Calculated properties

Within r²SCAN, Lu2Mo2C3 (space group C2/m) (-1.5% biaxial strain in the (001) plane) is found to have a lattice constant a of 11.05 Å, a lattice constant b of 3.285 Å, a lattice constant c of 5.642 Å, a density of 9.908 g/cm³, a mean distance to the nearest neighbour of 2.129 Å and a shortest distance from Lu to its first shell of neighbours of 2.351 Å.
BaMgPH (space group #129) was studied in SCAN+rVV10, where its volume equals 21.8 Å³/atom.
Within GGA-PBEsol, CoNiSn6 (space group R-3) (remark: without LO-TO splitting) is found to have a highest zone-center phonon of 247 cm-1.
TlAu2Sb (space group P4/mmm) was studied in SevenNet-l3i5 (machine-learned potential), where its volume equals 25.3 Å³/atom.
Within r²SCAN, MoPt (space group Pmma) (-1% uniaxial strain along [100]) is found to have a volume of 15.0 Å³/atom.
ScMnTiSi<sub>2</sub> (space group #12) was studied in MS-B86bl, where its density of states within about 0.2 eV of the Fermi level equals 0.728 states/eV per atom.
Mo<sub>2</sub>Fe<sub>3</sub>Al (space group #123) was studied in OFR2 (remark: doubtful: it includes the strain energy of another functional's geometry), where its formation energy equals -0.04 eV/atom.
Within r²SCAN, Nb<sub>2</sub>RuMo (space group #123) (remark: doubtful: differences from other cells or methods may come from unequal k-meshes, smearings or other settings) is found to have an elastic constant C44 of 78.93 GPa.